gas-phase reaction CoCp(CO) + Si(OOH)(OSiH3)3 → CoH(OOSi(OSiH3)3)Cp(CO), second reactant: a molecular model of a hydroperoxide; surface modeled: silica / ωB97X-D3(BJ) / q(Co) (Hirshfeld, product) 0.12 e
gas-phase CH4 activation by CoCl2 through oxidative addition to yield CoH(CH3)Cl2 / ωB97X-D3(BJ) (remark: spin-contaminated; a species has a lower, rearranged form) / q(Co) (Hirshfeld, product) 0.24 e